Computed values

LaNa2S4Y [R-3m] by HSE06 -> theoretical smallest valence-to-conduction band separation at the same k-point 3.63 eV
F6LuRb2Tl [P2_1] by HSE06 -> theoretical smallest valence-to-conduction band separation at the same k-point 6.16 eV